DFT results

[DFT-PBEsol] Ta3Mo2 [R-3m]: elastic constant C33 = 319.5 GPa, elastic constant C44 = 115.1 GPa, Poisson's ratio (Hill average) = 0.334, longitudinal speed of sound in a polycrystal = 4.922 km/s, transverse speed of sound in a polycrystal = 2.459 km/s, elastic Debye temperature = 322.1 K
[DFT-PBEsol] niobium rhodium tin antimonide (Nb₄Rh₄Sn₃Sb) [P4̄3m, No. 215]: shear modulus (Hill average) = 64.47 GPa, Young's modulus (Hill average) = 172.1 GPa, elastic constant C11 = 257.1 GPa, elastic constant C12 = 131.4 GPa, elastic constant C44 = 65.58 GPa, Poisson's ratio (Hill average) = 0.335